tetragonal Sr$_{2}$Mg$_{4}$Au$_{3}$Zn [P$\bar{4}$m2, no. 115] was studied in r2SCAN, where its width of hyperbolic range equals 0.00 eV and its mean interband ε2 from 800 to 2500 nm equals 44.
orthorhombic Co$_{3}$Ni$_{2}$Rh [Fddd, no. 70] was studied in r2SCAN, where its states at the Fermi level equals 0.81 per eV per atom.